Task: estimate the PBEsol on r2SCAN geometries result for Li in solid solution in Cu (space group Fm-3m) (remark: the same calculation in r2SCAN missed its lab check on differences between solutes).
Answer: Q_vac (equilibrium, from the most stable site) 2.00 eV